First-principles data

crystal & space group & theory & L* value & a* (CIELAB colour) & colour coordinate b* & chroma in the CIE L*a*b* colour space \\
\hline
Y2Al3Sn4 & Cmce & r2SCAN meta-GGA & 85 & 0.00 & 0.00 & 0.00 \\
SrScPd$_{2}$Al$_{4}$ & Amm2 & r2SCAN meta-GGA & 78 & 0.00 & 0.00 & 0.00 \\
LaRh2GaP & P4/nmm & r2SCAN meta-GGA & 72 & 4 & -2 & 4 \\
Zr3CoCu2 & Cmmm & r2SCAN meta-GGA & 74 & 0.00 & 5 & 5 \\
Y$_{3}$RuPt$_{2}$ & P4/mmm & r2SCAN meta-GGA & 78 & 3 & 12 & 12 \\
Hf$_{4}$Ir$_{2}$Cu$_{3}$ & P$\bar{3}$m1 & r2SCAN meta-GGA & 78 & 2 & 7 & 7 \\
YbGaGe & P6$_{3}$/mmc & r2SCAN meta-GGA & 76 & 2 & -1 & 2 \\
Ni$_{3}$Zn$_{2}$Ga$_{2}$ & R$\bar{3}$m & r2SCAN meta-GGA & 80 & 1 & 20 & 20 \\
Zn$_{2}$Ga$_{3}$Al & P2$_{1}$/m & r2SCAN meta-GGA & 89 & 2 & -2 & 3 \\
LaTiPt$_{2}$Al & I$\bar{4}$m2 & r2SCAN meta-GGA & 78 & 1 & 0.00 & 1 \\
Ba$_{5}$CaMg$_{4}$ & P4/mmm & r2SCAN meta-GGA & 77 & -3 & 1 & 3 \\
Pd$_{7}$Au$_{3}$Zn$_{2}$ & Fmmm & r2SCAN meta-GGA & 81 & 1 & 5 & 5 \\
Zr$_{6}$CP$_{2}$ & C2/m & r2SCAN meta-GGA & 75 & 2 & 1 & 2 \\
SrAu$_{2}$P & I$\bar{4}$m2 & r2SCAN meta-GGA & 63 & 5 & -20 & 20 \\
SrRhGa$_{4}$Ge$_{2}$ & P4/mmm & r2SCAN meta-GGA & 80 & -1 & 3 & 3 \\
VMo$_{14}$Cr & P4/mmm & r2SCAN meta-GGA & 82 & -1 & 2 & 2 \\
NiPdGaAl & F$\bar{4}$3m & r2SCAN meta-GGA & 64 & 9 & -14 & 16 \\
Mn$_{2}$Ga$_{5}$ & P4/mbm & r2SCAN meta-GGA & 80 & 0.00 & 7 & 7 \\
MgAg$_{8}$Al$_{2}$ & C2/m & r2SCAN meta-GGA & 86 & 4 & 4 & 6 \\
Zr2Al4C5 & R-3m & r2SCAN meta-GGA & 66 & 9 & 19 & 21 \\
ScHfRuAl & P4mm & r2SCAN meta-GGA & 80 & -1 & 1 & 1 \\
TiPt$_{2}$Zn & I4/mmm & r2SCAN meta-GGA & 79 & -2 & 3 & 4 \\
Sc$_{6}$Ni$_{2}$Rh & Immm & r2SCAN meta-GGA & 79 & 1 & 6 & 6 \\
AcAg$_{2}$Zn$_{3}$ & P6/mmm & r2SCAN meta-GGA & 82 & -1 & -3 & 3 \\
Sc$_{6}$PSe$_{5}$ & C2/m & r2SCAN meta-GGA & 57 & 20 & 22 & 30 \\
V$_{2}$Co$_{2}$Zn & P4/mbm & r2SCAN meta-GGA & 82 & 1 & 0.00 & 1 \\
PdSi$_{2}$P$_{3}$ & Imm2 & r2SCAN meta-GGA & 70 & -1 & -5 & 5 \\
NbNiAs2 & Pnma & r2SCAN meta-GGA & 74 & 1 & 3 & 3 \\
Y4Ag3Au2 & P-3m1 & r2SCAN meta-GGA & 79 & -3 & 20 & 20 \\
ScAg$_{7}$Zn$_{5}$ & Imm2 & r2SCAN meta-GGA & 86 & 1 & 10 & 10 \\
La$_{2}$Pd$_{2}$Au & P4/mbm & r2SCAN meta-GGA & 74 & 3 & 8 & 9 \\
Zr$_{6}$ZnIn & Pm$\bar{3}$ & r2SCAN meta-GGA & 83 & 3 & -1 & 3 \\